Calculations on Mn substituting for Ir at the coincidence interface of IrAl(110) with Ta-terminated WC-type TaN(0001) (one solute atom per 1.14 nm², matched at 9:16 surface cells, rotated by 5.9°, TaN strained by -0.4% and -4.2%) with r²SCAN (remark: not checked against measurements; an idealized interface, with no sites tried inside the TaN) yield an E$_{seg}$ at the most stable segregation site, relative to a substitutional site in bulk IrAl (negative if bound) of 0.45 eV.

Calculations on Cu-for-Ir substitution at the metastable form of the commensurate interface of IrAl(110) with O-terminated low-quartz SiO$_2$(0001) (one solute atom per 1.27 nm², matched at 10:6 surface cells, rotated by 0°, SiO2 strained by 1.4% and -0.6%) with RPBE (remark: not checked against measurements; an idealized interface, with no sites tried inside the SiO2; the partner has distorted; the clean interface may be only metastable) yield an E$_{seg}$ at the most stable segregation site, relative to a substitutional site in bulk IrAl (negative if bound) of -2.05 eV.

With r²SCAN, we obtain for Ti substituting for Ir at the Σ3 (112)[1-10] symmetric tilt grain boundary in CsCl-type IrAl (substituting on the most compressed Ir site, one solute atom per 0.88 nm²) (remark: not checked against measurements) a segregation energy from substitutional solution in the IrAl bulk (negative when the solute is bound) of -0.03 eV.